DFT results

With a mean-field microkinetic model on optB88-vdW//rev-vdW-DF2 (worse than guessing on published processes), we obtain for thermal ALD of IrSi on Si-terminated IrSi(011) (axes b < a < c) from Ir(EtCp)(cod), then Si2H6 (doses: 10 Pa for 2 s then 100 Pa for 10 s, with 5 s purges, cod: 1,5-cyclooctadiene) (remark: this model missed its lab check; growth from the precursor alone may be false; the model has no sink for the precursor's carbon, so any that stays limits growth; no growth of IrSi, with solid C favoured; that may be false, as this functional puts deposition too far uphill) a net growth per cycle of iridium at a deposition temperature of 300 °C of 0.00 atoms/nm², a net growth per cycle of silicon at a deposition temperature of 300 °C of 0.00 atoms/nm², a net growth per cycle of iridium at a deposition temperature of 400 °C of 0.00 atoms/nm² and a net growth per cycle of silicon at a deposition temperature of 400 °C of 0.00 atoms/nm².

Calculations on Ir(cyclo[CCHCHCHCH])(cod) adsorbed on Ir(211) (cod: 1,5-cyclooctadiene) with RPBE//rev-vdW-DF2 (remark: the same calculation in rev-vdW-DF2 missed its lab check; some starts fell apart, so it may be short-lived) yield a formation energy relative to Ir(s), CH4(g) and H2(g) of 14.29 eV.

With RPBE//rev-vdW-DF2, we obtain for c-[CCCH2CH2CHCHCH2CH]* + O* → c-[CCCH2CH2CCHCH2CH]* + OH* on Ru(0001) (remark: not checked against measurements) an energy of reaction with all species adsorbed separately of 0.59 eV.

With RPBE//rev-vdW-DF2, we obtain for CHCHCCHCH adsorbed on the Co/Si-terminated CoSi2(110) surface (remark: the same calculation in rev-vdW-DF2 missed its lab check) an E_form using CH4 gas and H2 gas as references of 6.17 eV.

Calculations on the oxygen self-interstitial in alpha-quartz silicon(IV) oxide (charge -1, spin 1/2, about C1 symmetry, nucleus: O with 2 Si at 1.70 to 1.82 Å, part of the defect and with the most spin) with r2SCAN on HSE06 geometries yield a net spin within the atom's Voronoi cell of 0.532 electrons.

With r2SCAN meta-GGA, we obtain for an In atom (bonded to 5 O; 3.38 Å from the defect) at an O vacancy (charge +2; the missing O was bonded to 3 In and 1 Zn; nearest metals Zn at 1.9 Å, In at 2.1 Å, In at 2.4 Å, In at 2.9 Å and In at 3.3 Å) in amorphous InZnO_x (In/Zn = 2/1) (remark: not checked against measurements; a learned potential made the glass; includes a lasting rearrangement of the glass; without the cell's charged background, about 0.2 eV higher per unit of positive charge; with the core hole its sign may differ) an initial-state In 1s core-level binding energy shift relative to the In average in the defect-free film of 0.16 eV and an initial-state chemical shift of the In 1s XPS binding energy from the same atom's defect-free value of 0.27 eV.

With r2SCAN meta-GGA, we obtain for V8N (P42/mnm) a lattice parameter a of 8.679 Å and a lattice constant c of 2.959 Å.

Calculations on Se on N's site in β-Si3N4 (P63/m) (in its lowest form at each charge) with HSE06 hybrid DFT (remark: a doubtful state; its two charges lie on unlike sites or axes; a charge isn't stable at this strain; not checked against measurements) yield a (+1/-1) charge transition level above the VBM at -2% biaxial strain in the (001) plane of 4.015 eV.

Calculations on thermal ALD of RhSi on Si-terminated MnP-type RhSi(011) (b < a < c) using CpRh(CO)2 followed by Si2H6 (doses: 10 Pa for 2 s then 100 Pa for 10 s, with 5 s purges) with a mean-field microkinetic model on r2SCAN+rVV10//rev-vdW-DF2 (worse than guessing on published processes) (remark: this model missed its lab check; the model has no sink for the precursor's carbon, so any that stays limits growth; self-limited growth, with solid C favoured) yield a net growth per cycle of rhodium at a deposition temperature of 400 °C of 2.5 atoms/nm² and a net growth per cycle of silicon at a deposition temperature of 400 °C of 3.4 atoms/nm².

With r2SCAN+rVV10//rev-vdW-DF2, we obtain for the decomposition of chemisorbed or physisorbed Al(CH3)Cl to surface-bound Al(CH3) and Cl on Al/Rh-terminated RhAl(110) (remark: this method puts whole depositions too far uphill) an energy of reaction with all species adsorbed separately of -0.17 eV.

Calculations on a surface Ti atom (bonded to 5 O, and to Cl of the adsorbate; 0.7 Å below the adsorbate-free surface's top heavy atom) beside intact adsorbed MoO2Cl2 on clean anatase-TiO2(101) slab (surface concentration Γ = 0.86 nm⁻²) with HSE06 ΔSCF on r2SCAN+rVV10 geometries (remark: its lab check passed, but had no case like this; partly dissociated, with a bond stretched by over 18%; its calibration, in a metal, may not carry over; less sure for a transition metal in a compound) yield a Ti 2p3/2 core ionization energy (relative to the vacuum level of the surface with no adsorbate, calibrated using one experimental peak) of 463.83 eV.

Calculations on the reaction star-C4* → CCC* + C* on Ni/Si-terminated NiSi(111) (star-C4: three bare carbon atoms around a fourth) with rev-vdW-DF2 (remark: not checked against measurements; the surface itself rearranges) yield an energy of reaction with all species adsorbed separately of -0.83 eV.

Calculations on silicon-site manganese in 4H-carborundum (Wyckoff 2a site, 4-fold coordinated by C, mean neighbour distance 1.88 Å) with r2SCAN with HSE06 band edges (remark: less sure for a partly filled d or f shell; the host's gap may be too narrow; this method missed its lab check) yield a (0/+1) donor level above the valence band of 1.46 eV, a (0/+1) donor level below the conduction band of 1.68 eV, a (-1/0) acceptor level above the valence band of 1.91 eV, a (-1/0) acceptor level below the conduction band of 1.23 eV, a (-2/-1) double acceptor level above the valence band of 2.48 eV and a (-2/-1) double acceptor level below the conduction band of 0.66 eV.

Calculations on the band of the Si-H stretch of SiH2 bonded to Cl and Ge (2 modes per cell) at the reacting site after the step SiH2Cl2(g) → SiH2Cl* + Cl* (at neighbouring atoms of two dimers in one row (bare Ge and bare Ge)) on Si(001)-2×1 with adsorbed H on all spectator sites (lateral cell size 2.4 nm²) with r2SCAN+rVV10 (remark: not checked against measurements; this method's intensities are noisy on Si and Ge, and weak ones by twofold or more; the product may have lower forms) yield an infrared band strength per cell for out-of-plane polarisation of 28 km/mol.

Calculations on a C atom (bonded to 2 H, C and Si) of intact adsorbed Si(nPr)(OMe)3 on clean Cu(111) (surface concentration Γ = 0.67 nm⁻²) with r2SCAN on r2SCAN+rVV10 geometries (remark: the hole is probably overscreened in this small cell) yield a C Bader charge (core-hole state, incl. hole charge) of -1.37 e and an increase in the adsorbate's Bader electron population with the core hole (an overestimate of the charge transfer) of 0.27.

Calculations on a Cl atom (bonded to 2 Al of the surface) of reacted AlCl3 (split into AlCl2 (on Al and N) and Cl (on Al)) on AlN(10-10) (clean surface) (surface concentration Γ = 1.08 nm⁻²) with HSE06 ΔSCF on r2SCAN+rVV10 geometries (remark: its lab check passed, but had no case like this; other products may be lower) yield a Cl 2p3/2 core ionization energy (relative to the vacuum level of the surface with no adsorbate, calibrated using one experimental peak) of 203.64 eV.

Calculations on F on N's site in wurtzite InN (P63mc) (charge +2, no free-carrier scattering, 1e20 defects/cm³, averaged over directions) with r2SCAN + T-matrix and Boltzmann transport (remark: this method missed its lab check on dopants that give free carriers; the defect's scattering is probably a little low) yield a kL (T = 200 K) of 78.3 W m-1 K-1, a kL (T = 400 K) of 43.0 W m-1 K-1 and a kL (T = 600 K) of 30.3 W m-1 K-1.

Calculations on a vacant titanium site in tetragonal strontium titanium trioxide (I4/mcm) (charge -3, spin 1/2, about C1 symmetry, nucleus: O with 2 Ti at 1.88 to 2.05 Å and 2 Sr at 2.58 to 2.60 Å, 2.79 Å from the atom with the most spin) with HSE06 hybrid DFT (remark: this charge is never the stable one; some of the distortion may be the host's own) yield a ¹⁷O isotropic hyperfine coupling constant of -2.82 MHz, an anisotropic ¹⁷O hyperfine coupling constant b (A∥ = a + 2b) of -3.13 MHz, a ¹⁷O quadrupolar coupling constant CQ of -1.46 MHz, a quadrupolar asymmetry parameter ηQ of 0.37, a net spin within the atom's Voronoi cell of 0.014 electrons and a PAW-sphere p spin population of the atom of 0.014 electrons.

With scalar-relativistic MP2, we obtain for a pair of neutral Sc and Te atoms in vacuum (most stable electronic state found, E = 0 for the dissociated atoms) (remark: not checked against measurements) an interatomic potential at 2 Å of -0.223 eV and an interatomic potential at 2.2 Å of -2.618 eV.

Calculations on lithium-site antimony in rhombohedral lithium metaniobate (R3c) with HSE06 hybrid DFT (remark: the host's gap is unsure) yield a (+2/+4) transition level above the valence band of 3.42 eV and a (+2/+4) transition level below the conduction band of 1.81 eV.

Calculations on La on Zr's site in a stack of orthorhombic Hf0.5Zr0.5O2 between W(001) electrodes with 6.0 more O per nm² (8.0 Å from the electrode's outer plane at interface 1, in the orthorhombic Hf0.5Zr0.5O2, at a site bonded to 7 O, 7.5×10¹³ per cm²) with LAK (remark: one site in one model) yield a defect charge state in electronic equilibrium with the electrode of -1 e, an electron transfer to the electrode from the defect (QTAIM/Bader), number of electrons of -0.42 and a Q_Bader(La) of 2.18 e.

With transition-state theory on rev-vdW-DF2//r2SCAN+rVV10, we obtain for the reaction AlCl3 → AlCl2* + Cl* at a full inhibitor layer of (dimethylamino)trimethylsilane (bound by SiMe3(NMe2) → SiC5H14N* + ½ H2; 2.0 per nm²) on clean W(110) (surface cell area 1.48 nm², p = 10 Pa) (remark: not checked against measurements; from a constrained structure, not a true saddle; other bonds change too; the inhibitors move aside, over an unknown barrier; the top may be a constrained point on the way into the layer; with estimated vibrations) a log10 of the net rate per site in s⁻¹ at 150 °C, for this reaction in the absence of competing ones of 4.2, a log10 of the net rate per site in s⁻¹ at 250 °C, for this reaction in the absence of competing ones of 4.2 and a log10 of the net rate per site in s⁻¹ at 350 °C, for this reaction in the absence of competing ones of 3.6.

With r2SCAN meta-GGA, we obtain for a Zn atom (bonded to 4 O; to 5 O without the defect; 2.46 Å from the defect) at an O vacancy (charge 0; the missing O was bonded to 1 In, 1 Ga and 2 Zn; nearest metals Ga at 1.5 Å, In at 1.9 Å, Zn at 2.4 Å, Zn at 2.5 Å and Zn at 3.6 Å) in low-density a-InGaZnO4 model with ρ = 5.24 g·cm⁻³ (remark: not checked against measurements; a learned potential made the glass; with the core hole its sign may differ) an initial-state Zn 1s core-level binding energy shift relative to the Zn average in the defect-free film of 0.64 eV and an initial-state chemical shift of the Zn 1s XPS binding energy from the same atom's defect-free value of 0.26 eV.

Calculations on wurtzite AlN with Sc on 33.3% of the cation sites (stress-free, one quasi-random Al32Sc16N48 cell) with DFT (PBEsol) yield a static dielectric constant perpendicular to c at fixed strain of 9.97 and a c-axis static dielectric constant, strain-clamped of 13.91.